{"formula": "Na2MnTiS4", "sg": "P2/m", "xc": "DFT-r2SCAN", "magnitude of the Ti quadrupole coupling constant [MHz]": 5.35, "highest zero-field quadrupole resonance frequency of the Ti nuclei [MHz]": 1.05}
{"formula": "Nb-W-Mn compound Nb5W4Mn", "sg": "P4/mmm, no. 123", "xc": "DFT-r2SCAN", "Nb 4d orbital occupancy per atom": 4.3, "EF-referenced center of mass of the occupied Nb 4d partial DOS [eV]": -2.19, "W 5d orbital occupancy per atom": 4.9, "EF-referenced center of mass of the occupied W 5d partial DOS [eV]": -2.06, "Mn 3d orbital occupancy per atom": 5.7, "EF-referenced center of mass of the occupied Mn 3d partial DOS [eV]": -2.06}